single Al atom on freestanding 1H-phase MoSe₂ monolayer with both Se atoms removed from each of two neighbouring columns; rev-vdW-DF2 on r2SCAN+rVV10 geometries (remark: not checked against measurements; leaving the opening costs more); penetration barrier through the sheet from the most stable site: 0.20 eV
β-Si₃N₄(0001) functionalized with NH₂ at 6.0/nm² and NH at 6.0/nm², band of the symmetric N-H stretch of hydrogen-bonded NH2 bonded to Hf and Si (one mode per cell) at the reacting site before the step N-HfCl3* + NH3 → N-HfCl2(NH2)* + HCl (earlier: HfCl4 binds at N-H and loses Cl as HCl), 1.5 nm² cell; r2SCAN+rVV10; average interatomic distance in the bonds that stretch: 1.021 Å; k∥ (Cartesian, interatomic, along the bond): 38.2 eV/Å²; H···Cl H-bond distance: 2.29 Å
inward diffusion of N at the Si-terminated TaSi2(10-12) surface, 1.0 N atoms/nm², from its most stable site on the surface to that up to 2.15 Å deep; RPBE + harmonic transition-state theory on rescaled rev-vdW-DF2 geometries and vibrations (remark: not checked against measurements); decadic logarithm of the 200 °C rate coefficient in s⁻¹: -10.6; decadic logarithm of the 300 °C rate coefficient in s⁻¹: -6.5; decadic logarithm of the 400 °C rate coefficient in s⁻¹: -3.6
a single Cu adatom on W(110) under 3% of biaxial tension; r2SCAN+rVV10; shortest adatom–W bond length at the global-minimum site: 2.48 Å; had at the global-minimum site (zero at the clean surface's outermost atom): 1.80 Å; atoms-in-molecules (AIM) charge at the lowest-energy site: -0.28 e; adatom local spin magnetic moment, magnitude, by Hirshfeld analysis at the energetically most favorable site: 0.00 Bohr magnetons
CH₂C(C)C(C)CHCHC* → CH₂C(C)CCHCHC* + C* on Ru(0001); rev-vdW-DF2 (remark: this method missed its lab check); intrinsic activation energy of the surface step, from the adsorbed reactant: 1.32 eV
W substituting for Al at the Σ3 (112)[1-10] symmetric tilt grain boundary in CsCl-type IrAl, substituting on the most open Al site, one solute atom per 0.88 nm²; DFT-r2SCAN (remark: not checked against measurements); bulk-to-segregation-site energy difference for the solute, substitutional in bulk IrAl as reference (negative = exothermic segregation): -1.53 eV
superlattice of alternating rutile TiO₂ and SiO₂ layers in the (100) orientation, 1 and 3 cation planes in turn, stress-free, space group P2/m, the ideal rutile cell's axes; DFT-PBEsol (remark: the same calculation in PBEsol on the r2SCAN+rVV10 structure missed its lab check); aa component of the electronic dielectric tensor: 4.28; relative permittivity at optical frequencies for E ∥ b: 4.40; optical permittivity ε∞ along c: 5.23
Ni(CH3NC(CH3)NCH2)(Me-amd) adsorbed on Ni/Si-terminated NiSi(111), Me-amd: N,N'-dimethylacetamidinate; optB88-vdW//rev-vdW-DF2 (remark: the same calculation in rev-vdW-DF2 missed its lab check); formation energy ΔEf with respect to solid nickel and gaseous CH₄, NH₃ and H₂: 4.86 eV
formation of the CO⁺/FeF₂(CO)⁻ ion pair in electron collisions with free FeF₂(CO)₂ molecules; r2SCAN-D4//ωB97X-D3(BJ) (remark: not checked against measurements); 0 K thermochemical limit for the reaction: 12.39 eV
the second transition state in the aqueous cleavage of the Si-O bond of Si(OH)2F-OSi(OH)3 (a cluster model of SiO2) by HF2⁻, 3 further explicit waters, etchant at 1 mol/L, associative path; at this point: H transfer; ωB97M-V/SMD//B3LYP-D4; Si-O WBO (bond to leaving group): 0.40; intrinsic atomic orbital (IAO) charge on the Si center: 1.96 e; charge of the departing O atom in the intrinsic atomic orbital basis: -0.93 e
otherwise H-covered Si(001)-2×1, with one C atom just under the site, reaction Si2H6(g) → SiH3* + SiH3* (dissociative adsorption) at the two atoms of one dimer (bare Si and bare Si), 2.36 nm² cell; transition-state theory on HSE06-D3(BJ)//r2SCAN+rVV10 (remark: r2SCAN+rVV10 missed its lab check on barriers; a lower path may exist); log10 of the rate coefficient in s⁻¹ for crossing the barrier out of the adsorbed state at 800 °C: 10.1; log10 of the rate coefficient in s⁻¹ for crossing the barrier out of the adsorbed state at 1000 °C: 10.5
unmodified cobalt (0001), ordered monolayer of the amine C8H19N (R-NH2 → RNH2*, R = octyl), 5.44 molecules per nm², 2 per cell; BEEF-vdW on rev-vdW-DF2 geometries (remark: not checked against measurements); reaction energy per molecule relative to the uncoated surface and gas-phase molecules (negative = favorable): -0.77 eV; bare-substrate work function: 5.14 eV
superlattice of alternating rutile TiO₂ and GeO₂ layers in the (110) orientation, 2 and 2 cation planes in turn, stress-free, space group Pmma; DFT-PBEsol (remark: not checked against measurements); theoretical band gap: 1.60 eV
GaSb(110) clean surface, reaction As (adatom) + Sb (top layer) → As (top layer) + Sb (adatom) (an adatom's exchange into the top layer), 1.58 nm² cell; r2SCAN+rVV10 (remark: not checked against measurements; a lower path may exist); forward reaction barrier, Ea,fwd: 0.71 eV; barrier for the reverse reaction: 0.83 eV; overall activation energy, largest rise from any state to a later one: 0.71 eV
sinoite (Si₂N₂O), fluorine–hydrogen defect pair (F_{O}–Hᵢ), charge -2, C1 symmetry, atom: the defect's F, with 1 Si as neighbours; DFT-r2SCAN (remark: the structure may be metastable in r2SCAN); Einstein wavenumber ν̃_E in the stiffest direction with the remaining atoms held fixed: 476 cm⁻¹; Einstein-oscillator wavenumber ν̃_E for one atom vibrating along its second-stiffest axis in an otherwise rigid lattice: 297 cm⁻¹; Einstein-oscillator wavenumber ν̃_E for one atom vibrating along its axis of smallest force constant in an otherwise rigid lattice: 231 cm⁻¹
single Al_Si defect 2.5 Å beneath the Si-terminated t-WSi₂(112) surface; rev-vdW-DF2; height h of Al above the top atoms of the bare surface: -2.51 Å; Al offset from the lattice site: 0.04 Å; shortest d(Al–Si): 2.51 Å; shortest d(Al–W): 2.63 Å; QTAIM charge of Al: 1.85 e; largest host-lattice atomic displacement u_max: 0.35 Å